Simulation summary

When the S_O defect in m-zirconium dioxide (O site with Zr coordination number 3 and average bond distance 2.09 Å, supercell moment 0 μB for charge +2, 1 μB for charge +1) is calculated with HSE (remark: it has rearranged away from the named sites; one charge is never the lowest (negative U); the host also self-traps holes; such barriers missed their lab check, and real ones can be far lower), the classical hole-capture energy barrier from the crossing of the configuration-coordinate curves, initial charge +1 is 0.02 eV and the activation barrier for capture of a hole at charge +1, Marcus model is 0.03 eV.
We ran r²SCAN on the F_i-H_i complex in baddeleyite-type hafnia (total magnetic moment 1 μB for q = +1 and 0 μB for q = 0) (remark: the host also self-traps holes; from an extrapolated curve; such barriers missed their lab check, and real ones can be far lower) and found that its classical hole-capture energy barrier from the crossing of the configuration-coordinate curves, initial charge 0 is 0.16 eV and its activation barrier for capture of a hole at charge 0, Marcus model is 0.19 eV.